DFT results

compound, symmetry, case, method, result, measured
ScInAl2O6, R3, -, r2SCAN meta-GGA, electronic permittivity by r2SCAN 3.87, -
Cu4NiPt4IrTe11I4, #12, "(001) face, slab: large", r2SCAN meta-GGA, adsorption energy of H by r2SCAN -0.30 eV; adsorption energy of S by r2SCAN -1.15 eV; adsorption energy of H less that of S by r2SCAN 0.85 eV, -
ScCoGe, #139, -, r2SCAN meta-GGA, energy of formation -0.64 eV/atom, -
thallium gallium diselenide (TlGaSe2), #115, -, r²SCAN+rVV10, density 6.05 g/cm³; energy above competing phases 176 meV/atom; cohesive energy 3.19 eV/atom, TlGaSe2 (C2/c): density 6.4 g/cm³
(As2H4)(H2S)6(As4S4)4, P-1, -, r²SCAN+rVV10, energy of formation -0.13 eV/atom, -
SrPbCdF6, #164, -, G0W0 with spin-orbit coupling, calculated band gap 5.87 eV, -
Co3IrPd4, #99, -, r2SCAN meta-GGA, calculated band gap 0.00 eV, -
Cu3Al2W2O12, Pn-3, -, r²SCAN+U, energy of formation -2.06 eV/atom, -
ScAlGe3O9, #2, -, DD-r²SCANH with spin-orbit coupling, calculated band gap 5.97 eV, -
Sr2TeSe5, Cmm2, -, r2SCAN meta-GGA, density 5.33 g/cm³; energy above competing phases 76 meV/atom; cohesive energy 3.44 eV/atom, -
Ta3CdP2S2, #187, -, r2SCAN meta-GGA, density 8.88 g/cm³; energy above competing phases 20 meV/atom; cohesive energy 5.68 eV/atom; states at Fermi level 0.25 per eV per atom, -
Pt5Cu3Zn, P-3m1, -, r2SCAN meta-GGA, bulk modulus 220 GPa, -
K2Y2Zr3Pt4Sn3Te4, #119, -, r²SCAN+rVV10, density 7.52 g/cm³; cohesive energy 5.30 eV/atom; states at Fermi level 0.044 per eV per atom, -
La2ZnO4, I4/mmm, -, HSE06 hybrid DFT, net moment 0.00 μB/atom, -
CsCuZrS3, #63, -, r2SCAN meta-GGA, energy of formation -1.50 eV/atom, -
HfPd6Sn, #123, -, r2SCAN meta-GGA, density 12.22 g/cm³; energy above competing phases -1 meV/atom; cohesive energy 4.98 eV/atom; states at Fermi level 0.19 per eV per atom, -